{"compound": "the gas-phase dissociation FeCp⁺ → Fe⁺ + Cp", "method": "ωB97M-V//ωB97X-D3(BJ)", "remark": "not checked against measurements; a ground state's spin is unsure", "dissociation energy at 0 K [eV]": 3.92}
{"compound": "reaction TaCl5(CO)⁺(g) → TaCl5⁺(g) + CO(g)", "method": "ωB97M-V//ωB97X-D3(BJ)", "remark": "not checked against measurements", "dissociation energy at 0 K [eV]": 0.58}